Simulation summary

Zn substituting for Al (Zn(Al)) in triclinic Al2Cs2P2O9 (P-1, no. 2) (1 in 4) was studied in r2SCAN, where its net spin moment of the cell equals 1 μB and its largest spin moment on one atom equals 0.269 μB.
Within r2SCAN, rhombohedral Au2Pd3Ca (R-3m, no. 166) is found to have a volume of 17 Å³/atom.
Within LDA, a slab cut parallel to the (001) plane of CoIr3Ru (about 10 Å thick (on the ordered crystal's own axes), with Cu for the outermost Ir) is found to have a density of states within about 0.2 eV of the Fermi level of 1.359 states/eV per atom, a spin polarisation near the Fermi level of 3.84 % and a largest spin moment on one atom of 1.252 μB.
Within mBEEF, Sc substituting for Zr (Sc(Zr)) in cubic V4NbZr (F-43m, no. 216) (1 in 4) is found to have a density of states within about 0.4 eV of the Fermi level of 1.563 states/eV per atom.
Within SevenNet-l3i5 (machine-learned potential), a (100) slab of tetragonal YLa2Mg (I-4m2, no. 119) (12.3 Å film) is found to have a surface energy of 0.4 J/m2.
Within HSE06, a neutral S-on-Ge antisite in AgRhGeS4 (Imma) (28-atom cell, from the pure elements) (remark: doubtful: it includes the strain energy of another functional's geometry) is found to have a formation energy of 3.4 eV.
Ba6Hf3ZrO14 (Amm2) was studied in r2SCAN, where its energy of mixing from Ba3Hf2O7 and Ba3Zr2O7 in the I4/mmm structure equals 0.138 meV/atom.
Within EV93, a (010) slab of orthorhombic BiSc5Te4 (Immm, no. 71) (8.8 Å film) is found to have a density of states within about 0.2 eV of the Fermi level of 0.637 states/eV per atom.